Simulation summary

We ran DFT (PBEsol) on NaKAuAs [Ama2, no. 40] and found that its lowest optical phonon at the zone centre (negative if imaginary) is 47.63 cm⁻¹. We ran DFT-LDA on InGa3Te2Se2 [R3m, no. 160] and found that its lowest optical phonon at the zone centre (negative if imaginary) is 21.51 cm⁻¹. When InCu2Sn4 [R-3m, no. 166] (+2% biaxial strain in the (11-20) plane) is calculated with PET-OMAD-S (machine-learned potential), the lowest optical phonon at the zone centre (negative if imaginary) is 46.92 cm⁻¹. We ran hybrid DFT (HSE06) on ZrIrRhIn [I-4m2, no. 119] and found that its lowest optical phonon at the zone centre (negative if imaginary) is 136.0 cm⁻¹. When SrMg6Al2 [P4/mmm] is calculated with DFT (PBEsol), the lowest optical phonon at the zone centre (negative if imaginary) is 100.5 cm⁻¹, the resistivity from phonons at 300 K (in the basal plane) is 10.22 μΩ cm, the resistivity from phonons at 300 K (along c) is 11.37 μΩ cm, the electron-phonon coupling constant λ is 0.270 and the electrons' mean free path at 300 K is 15.19 nm. When Pb3Sn2SeTe4 [I4mm] (+1.2% uniaxial strain along [100]) is calculated with PET-OMAD-S (machine-learned potential), the lowest optical phonon at the zone centre (negative if imaginary) is -28.89 cm⁻¹. When PbCl2 [P2_1/m, no. 11] (+1.5% biaxial strain in the (100) plane) is calculated with SevenNet-l3i5 (machine-learned potential), the lowest optical phonon at the zone centre (negative if imaginary) is 31.88 cm⁻¹. When CdHgIn2F10 [P-1, no. 2] is calculated with DFT (r2SCAN), the lowest optical phonon at the zone centre (negative if imaginary) is 30.96 cm⁻¹, the mean electronic relative permittivity is 2.433 and the long-wavelength refractive index (mean over directions) is 1.560. When V3N [P6_322, no. 182] is calculated with DFT (r2SCAN), the lowest optical phonon at the zone centre (negative if imaginary) is 69.75 cm⁻¹. When ZrTi2AgN [P4/mmm, no. 123] (+2% uniaxial strain along [110]) is calculated with DFT (r2SCAN), the lowest optical phonon at the zone centre (negative if imaginary) is 117.7 cm⁻¹. We ran MACE-MPA-0 (machine-learned potential) on In5GaP4Sb2 [C222, no. 21] (+1% uniaxial strain along [010]) and found that its lowest optical phonon at the zone centre (negative if imaginary) is 45.77 cm⁻¹. When B4NAs3 [Amm2, no. 38] is calculated with DFT (PBEsol), the lowest optical phonon at the zone centre (negative if imaginary) is -206.9 cm⁻¹. We ran DFT (PBEsol) on GdTaO4 [P2/c] (+2% biaxial strain in the (001) plane) and found that its lowest optical phonon at the zone centre (negative if imaginary) is 94.80 cm⁻¹. We ran DFT-LDA on Al2SnTe [I-42d] and found that its lowest optical phonon at the zone centre (negative if imaginary) is 54.24 cm⁻¹. When ZrTiVN3 [Imm2, no. 44] is calculated with DFT (PBEsol), the lowest optical phonon at the zone centre (negative if imaginary) is 105.6 cm⁻¹. When α-O (at 3 GPa) is calculated with sX-LDA, the lowest optical phonon at the zone centre (negative if imaginary) is 187.5 cm⁻¹. We ran HSE12 on NaLi2Sb [Fm-3m, no. 225] and found that its lowest optical phonon at the zone centre (negative if imaginary) is 142.5 cm⁻¹. When ZnIn2Te2Se2 [C2, no. 5] is calculated with SevenNet-0 (machine-learned potential), the lowest optical phonon at the zone centre (negative if imaginary) is 50.26 cm⁻¹. We ran DFT (r2SCAN) on CsRbNa2Se2 [P4mm, no. 99] and found that its lowest optical phonon at the zone centre (negative if imaginary) is 54.16 cm⁻¹, its mean electronic relative permittivity is 3.652, its long-wavelength refractive index (mean over directions) is 1.911 and its birefringence (extraordinary less ordinary index) is -0.005. When ordered Ba0.5Sr0.5Te [R-3m, no. 166] (+3% uniaxial strain along [11-20]) is calculated with optB86b-vdW, the lowest optical phonon at the zone centre (negative if imaginary) is 78.12 cm⁻¹. We ran DFT (PBEsol) on Li4Sr3SnPbN6 [Cm, no. 8] (on the lattice of Li4Sr3SnGeN6) and found that its lowest optical phonon at the zone centre (negative if imaginary) is -27.13 cm⁻¹. We ran MACE-MPA-0 (machine-learned potential) on InAl3P3N [P3m1] and found that its lowest optical phonon at the zone centre (negative if imaginary) is 65.40 cm⁻¹. We ran DFT (PBEsol) on Ta2Se3 [P2_1/m, no. 11] (+2.4% biaxial strain in the (100) plane) and found that its lowest optical phonon at the zone centre (negative if imaginary) is 72.18 cm⁻¹. We ran DFT (r2SCAN) on YScIn2N4 [C2/m, no. 12] (-2.4% biaxial strain in the (001) plane) and found that its lowest optical phonon at the zone centre (negative if imaginary) is 118.0 cm⁻¹, its mean electronic relative permittivity is 7.921 and its long-wavelength refractive index (mean over directions) is 2.814.